Calculated properties

rev-vdW-DF2 predicts that a single C adatom on monolayer WSe2 (remark: not checked against measurements; the adatom is metastable, as it's lower once it enters or rearranges the surface) has an Ead, free-atom reference (negative for exothermic adsorption) of -4.310 eV.
GGA-PBEsol gives a single W adatom on Au(111) (remark: the same calculation in r2SCAN+rVV10 missed its lab check on metal adatoms; the adatom is metastable, as it's lower once it enters or rearranges the surface) an Ead, free-atom reference (negative for exothermic adsorption) of -3.629 eV.
RPBE gives an isolated Al adatom on the bare NiAl(110) surface (remark: the same calculation in r2SCAN+rVV10 missed its lab check on metal adatoms) an Ead, free-atom reference (negative for exothermic adsorption) of -2.785 eV.
RPBE predicts that a single Mo adatom on Co(0001) with Zn in a quarter of its top layer (remark: the same calculation in r2SCAN+rVV10 missed its lab check on metal adatoms; the added element's arrangement is assumed) has an Ead, free-atom reference (negative for exothermic adsorption) of -3.469 eV.
r2SCAN+rVV10 predicts that a single Pt adatom on Pt(110)-(1×2), with missing rows (remark: this method missed its lab check on metal adatoms; the program warned about an electronic state; the slab's magnetism may be an artefact) has an Ead, free-atom reference (negative for exothermic adsorption) of -5.687 eV.
RPBE gives an Ir monomer on Ir(110) (remark: the same calculation in r2SCAN+rVV10 missed its lab check on metal adatoms) an Ead, free-atom reference (negative for exothermic adsorption) of -5.958 eV.
GGA-PBEsol predicts that one Cu adatom on Cu(100) with substitutional W at x = 0.25 in the first atomic layer (remark: the same calculation in r2SCAN+rVV10 missed its lab check on metal adatoms; the added element's arrangement is assumed) has an Ead, free-atom reference (negative for exothermic adsorption) of -3.786 eV.
GGA-PBEsol predicts that a single Co adatom on bare Si(100), with buckled dimers (p(2×2)) (remark: the same calculation in r2SCAN+rVV10 missed its lab check on metal adatoms; the adatom is metastable, as it's lower once it enters or rearranges the surface; it lies within the top layers, so is no ordinary adatom) has an Ead, free-atom reference (negative for exothermic adsorption) of -5.258 eV.
GGA-PBEsol gives a single Ru adatom on two layers of pseudomorphic Au on Ru(0001) (remark: the same calculation in r2SCAN+rVV10 missed its lab check on metal adatoms; the adatom is metastable, as it's lower once it enters or rearranges the surface; the added element's arrangement is assumed) an Ead, free-atom reference (negative for exothermic adsorption) of -3.662 eV.
RPBE predicts that a single Mo adatom on Mo(110) with Au in a quarter of its top layer (remark: the same calculation in r2SCAN+rVV10 missed its lab check on metal adatoms; the adatom is metastable, as it's lower once it enters or rearranges the surface; the added element's arrangement is assumed) has an Ead, free-atom reference (negative for exothermic adsorption) of -4.668 eV.
r2SCAN+rVV10 predicts that an isolated Mg adatom on graphene (remark: this method missed its lab check on metal adatoms) has an Ead, free-atom reference (negative for exothermic adsorption) of -0.140 eV.
GGA-PBEsol predicts that a single N adatom on monolayer MoS2 (remark: not checked against measurements; the adatom is metastable, as it's lower once it enters or rearranges the surface) has an Ead, free-atom reference (negative for exothermic adsorption) of -1.761 eV.
GGA-PBEsol predicts that a Pd adatom on Ta(110) (remark: the same calculation in r2SCAN+rVV10 missed its lab check on metal adatoms) has an Ead, free-atom reference (negative for exothermic adsorption) of -5.400 eV.
RPBE gives a single H adatom on bare θ-TaN(0001), ending in Ta (remark: not checked against measurements) an Ead, free-atom reference (negative for exothermic adsorption) of -3.480 eV.
HSE06+D3(BJ)//r2SCAN+rVV10 predicts that a single Ru adatom on bare MgO(100) (remark: the same calculation in r2SCAN+rVV10 missed its lab check on metal adatoms) has an Ead, free-atom reference (negative for exothermic adsorption) of -1.296 eV.
RPBE predicts that a single W adatom on W(110) with Ga in a quarter of its top layer (remark: the same calculation in r2SCAN+rVV10 missed its lab check on metal adatoms; the added element's arrangement is assumed) has an Ead, free-atom reference (negative for exothermic adsorption) of -5.944 eV.
r2SCAN+rVV10 gives a single Au adatom on bare α-quartz SiO2(0001), closed by siloxane bridges (remark: this method missed its lab check on metal adatoms) an Ead, free-atom reference (negative for exothermic adsorption) of -0.277 eV.
GGA-PBEsol gives a single Pt adatom on Rh(100) (remark: the same calculation in r2SCAN+rVV10 missed its lab check on metal adatoms) an Ead, free-atom reference (negative for exothermic adsorption) of -5.965 eV.
r2SCAN+rVV10 gives a single Zn adatom on bare TiN(100) (remark: this method missed its lab check on metal adatoms; the program warned about an electronic state) an Ead, free-atom reference (negative for exothermic adsorption) of -0.450 eV.
rev-vdW-DF2 gives a single magnesium adatom on the clean (001) face of tetragonal W2N isostructural with β-Mo2N (remark: the same calculation in r2SCAN+rVV10 missed its lab check on metal adatoms; the surface is metastable, as it has a lower form) an Ead, free-atom reference (negative for exothermic adsorption) of -1.822 eV.
r2SCAN+rVV10 gives a Co adatom on Os(0001) (remark: this method missed its lab check on metal adatoms) an Ead, free-atom reference (negative for exothermic adsorption) of -4.336 eV.
RPBE gives a single Ni adatom on Ni(111) under 1.5% of biaxial compression (remark: the same calculation in r2SCAN+rVV10 missed its lab check on metal adatoms) an Ead, free-atom reference (negative for exothermic adsorption) of -3.116 eV.
r2SCAN+rVV10 predicts that an isolated Ir adatom on the bare RuAl(110) surface (remark: this method missed its lab check on metal adatoms; the program warned about an electronic state; the slab's magnetism may be an artefact) has an Ead, free-atom reference (negative for exothermic adsorption) of -6.061 eV.
r2SCAN+rVV10 gives an isolated Cu adatom on the bare InP(110) surface (remark: this method missed its lab check on metal adatoms) an Ead, free-atom reference (negative for exothermic adsorption) of -2.617 eV.
r2SCAN+rVV10 gives one Al adatom on Al(111) with substitutional Ta at x = 0.25 in the first atomic layer (remark: this method missed its lab check on metal adatoms; the added element's arrangement is assumed) an Ead, free-atom reference (negative for exothermic adsorption) of -2.761 eV.
r2SCAN+rVV10 predicts that an isolated F adatom on the bare AlN(10-10) surface (remark: not checked against measurements) has an Ead, free-atom reference (negative for exothermic adsorption) of -4.808 eV.